Computed values

At the r2SCAN level, FeHf5Te3 (Pnma, No. 62) shows a calculated band gap of 0.00 eV.

At the HSE06 level, CsAgI2 (I4/mcm, No. 140) shows a calculated band gap of 3.76 eV.

According to HSE06, Zn(NH3)CO3 (Pna2_1, No. 33) has a calculated band gap of 5.80 eV.

According to HSE06, YCrNpO6 (P-31c, No. 163) has a calculated band gap of 2.94 eV.